| formula | space group | case | functional | remark | density of states within about 0.2 eV of the Fermi level [states/eV per atom] |
|---|---|---|---|---|---|
| Ti2GaC MAX phase | P63/mmc | (10-10) surface, 7.9 Å film | DFT-PBEsol | doubtful | 0.652 |